r²SCAN gives LaAuH (P4/nmm) an unscreened intraband plasma energy of 3.90 eV, a first (lowest) plasmon energy of 11.41 eV, a percentage of solar radiation absorbed by an opaque slab of 57 %, a daylight transmittance of a 10 nm film of 48 %, an energy width ΔE of the hyperbolic window of 0.00 eV and an average interband ε₂ between 800 and 2500 nm of 11.

r²SCAN gives SrNiSiN (P4/nmm) an unscreened intraband plasma energy of 3.00 eV, a minimum unscreened plasma energy over polarizations of 1.86 eV, a first (lowest) plasmon energy of 15.01 eV, a percentage of solar radiation absorbed by an opaque slab of 60 %, a daylight transmittance of a 10 nm film of 49 % and an energy width ΔE of the hyperbolic window of 0.00 eV.